formula, symmetry, case, theory, ionization potential [eV]
SrScAgSSe2, Cmcm, "(110)-oriented surface, 11.5 Å thick", LDA, 5.1
K2CdSnS4, I-4, "(100)-oriented surface, 18.1 Å thick", HISS, 6.8